At the r²SCAN level, Nb3SnC (Cmcm, #63) (ε_biax = +1% in the (100) plane) (remark: doubtful) shows a density of states within about 0.2 eV of the Fermi level of 0.642 states/eV per atom and an energy relative to the unstrained cell of 2.382 meV/atom.
At the optB88-vdW level, ZnBi2 (P-3m1) (+5.4% shear strain between [1-100] and [0001]) (remark: doubtful: the cells may differ in a second way, such as a distortion that only some of them made, so their differences needn't come from the stated change) shows a density of states within about 0.2 eV of the Fermi level of 0.426 states/eV per atom.
According to r²SCAN, Zn2LaAuTe4 (P2/m, #10) (external pressure of 1 GPa) (remark: doubtful: the cell's symmetry or starting geometry may have kept it from a lower structure) has a density of states within about 0.2 eV of the Fermi level of 0.139 states/eV per atom.
According to PBEsol+SOC, L10 NiFe (shear strain of +2.25% between the [001] and [100] directions) has a density of states within about 0.2 eV of the Fermi level of 0.637 states/eV per atom, a largest spin moment on one atom of 2.529 μB and a largest orbital moment on one atom, in size of 0.046 μB. Experiment gives unstrained Fe0.5Ni0.5 (alloy, Fm-3m) an ordered moment of 2.54 μB (single crystal, for Fe, 300 K, disordered, neutron scattering).
At the SCAN level, MnNiGe4 (P4/mmm, #123) shows a density of states within about 0.2 eV of the Fermi level of 0.362 states/eV per atom, a spin polarisation near the Fermi level of 4.69 % and a largest spin moment on one atom of 3.322 μB.
According to r²SCAN, V3CuN (Pm-3m, #221) has a density of states within about 0.2 eV of the Fermi level of 0.947 states/eV per atom, a shear modulus (Hill average) of 78.57 GPa, a Young's modulus (Hill average) of 211.9 GPa, an elastic constant C11 of 358.9 GPa, an elastic constant C12 of 169.3 GPa and an elastic constant C44 of 69.31 GPa.
According to GGA-PBEsol, Zr3Te2 (I4/mmm, #139) has a density of states within about 0.2 eV of the Fermi level of 0.601 states/eV per atom.
According to WC, Yb3InC (Pm-3m, #221) (-0.5% uniaxial deformation along [111]) (remark: doubtful: differences from other cells or methods may come from unequal k-meshes, smearings or other settings) has a density of states within about 0.2 eV of the Fermi level of 2.803 states/eV per atom.
According to r²SCAN, CoIrNi2Si4 (Pmm2, #25) has a density of states within about 0.2 eV of the Fermi level of 0.246 states/eV per atom, a spin polarisation near the Fermi level of -18.52 % and a largest spin moment on one atom of 0.485 μB.
At the vdW-DF-cx level, FePt2Ni (Pmmm, #47) shows a density of states within about 0.2 eV of the Fermi level of 1.130 states/eV per atom, a mean Fermi velocity of 2.980 10⁵ m/s, a spin polarisation near the Fermi level of -33.03 % and a largest spin moment on one atom of 3.008 μB.
At the rev-vdW-DF2 level, SrCuPb (P63/mmc) shows a density of states within about 0.2 eV of the Fermi level of 0.846 states/eV per atom.
At the revTPSS level, Mg3LaHf2 (P4/mmm, #123) (remark: doubtful) shows a density of states within about 0.2 eV of the Fermi level of 1.032 states/eV per atom.
At the GGA-PBEsol level, NiAl2 (Fm-3m, #225) shows a density of states within about 0.2 eV of the Fermi level of 0.432 states/eV per atom, a mean Fermi velocity of 8.930 10⁵ m/s, a shear modulus (Hill average) of 55.09 GPa, a Young's modulus (Hill average) of 143.5 GPa, an elastic constant C11 of 197.8 GPa and an elastic constant C12 of 82.35 GPa.
According to HSE06, RhPt5Cu4 (P4/mmm) has a density of states within about 0.2 eV of the Fermi level of 0.536 states/eV per atom.
At the GGA-PBEsol level, NiAs-type BeTe (P63/mmc) (at 20 GPa) shows a density of states within about 0.2 eV of the Fermi level of 0.157 states/eV per atom and a mean Fermi velocity of 7.122 10⁵ m/s.
According to HSE06, Ta8Sb (I4/mmm, #139) has a density of states within about 0.2 eV of the Fermi level of 0.714 states/eV per atom.
According to HSE06, CaRuC (P4/nmm, #129) (external pressure of 3 GPa) has a density of states within about 0.2 eV of the Fermi level of 0.229 states/eV per atom.
At the LDA+SOC level, Ni2SSe2 (R-3m, #166) (external pressure of 1.5 GPa) shows a density of states within about 0.2 eV of the Fermi level of 0.605 states/eV per atom.
At the WC level, CsCoS2 (Immm, #71) shows a density of states within about 0.2 eV of the Fermi level of 0.932 states/eV per atom, a spin polarisation near the Fermi level of -18.30 % and a largest spin moment on one atom of 0.823 μB.
According to r²SCAN, EuNiGa6 (P4/mmm, #123) has a density of states within about 0.2 eV of the Fermi level of 0.330 states/eV per atom, a shear modulus (Hill average) of 41.95 GPa, a Young's modulus (Hill average) of 107.4 GPa, an elastic constant C11 of 145.6 GPa, an elastic constant C12 of 33.52 GPa and an elastic constant C13 of 57.39 GPa.
According to HSEsol, TaWCo3Cu (R3m, #160) has a density of states within about 0.2 eV of the Fermi level of 0.520 states/eV per atom, a spin polarisation near the Fermi level of -10.34 % and a largest spin moment on one atom of 2.161 μB.
At the revTPSS level, CeLaCd3Pb3 (P-4m2, #115) shows a density of states within about 0.2 eV of the Fermi level of 1.171 states/eV per atom.
At the BEEF-vdW level, SnSbAs2 (R3m, #160) shows a density of states within about 0.2 eV of the Fermi level of 0.565 states/eV per atom and a mean Fermi velocity of 5.346 10⁵ m/s.
At the GGA-PBEsol level, NiAl3 (Pmmm, #47) (ε_biax = -0.8% in the (010) plane) shows a density of states within about 0.2 eV of the Fermi level of 0.401 states/eV per atom, a mean Fermi velocity of 7.359 10⁵ m/s, an energy relative to the unstrained cell of 0.879 meV/atom and a mean in-plane stress, positive in tension of -1.541 GPa.
According to MS2, Mg4PdHg2 (R-3m, #166) (using the Mg4PdZn2 cell parameters) has a density of states within about 0.2 eV of the Fermi level of 0.286 states/eV per atom.
According to GGA-PBEsol, Hf2Si (I4/mcm, #140) (uniaxial [100] strain of +3%, laterally clamped) has a density of states within about 0.2 eV of the Fermi level of 0.418 states/eV per atom, an energy relative to the unstrained cell of 12.94 meV/atom and a uniaxial stress, positive in tension of 7.472 GPa.
According to LDA, LuNiAl2 (Cmcm, #63) (using the LuNiIn2 cell parameters) (remark: doubtful: the average over energy may be far from the value at the Fermi level itself, and can even change the other way) has a density of states within about 0.2 eV of the Fermi level of 0.485 states/eV per atom.
According to GGA-PBEsol, Y2Cr2C3 (C2/m, #12) (ε_biax = +2% in the (001) plane) has a density of states within about 0.2 eV of the Fermi level of 0.673 states/eV per atom, an energy relative to the unstrained cell of 8.781 meV/atom and a mean in-plane stress, positive in tension of 5.191 GPa.
According to SCAN, AuZn2Pb (P4/mmm) has a density of states within about 0.2 eV of the Fermi level of 0.344 states/eV per atom and a mean Fermi velocity of 10.41 10⁵ m/s.
At the GGA-PBEsol level, Ti6CSb (R-3, #148) shows a density of states within about 0.2 eV of the Fermi level of 0.710 states/eV per atom.
According to AM05, LaIr2SnSi (I4mm) (on the lattice of LaIr2GeSi) has a density of states within about 0.2 eV of the Fermi level of 0.385 states/eV per atom.
At the GGA-PBEsol level, Zr2CoRuSi2 (C2/m, #12) shows a density of states within about 0.2 eV of the Fermi level of 0.574 states/eV per atom, a shear modulus (Hill average) of 104.7 GPa, a Young's modulus (Hill average) of 266.0 GPa, a Poisson's ratio (Hill average) of 0.271, a longitudinal speed of sound in a polycrystal of 6.755 km/s and a transverse speed of sound in a polycrystal of 3.788 km/s.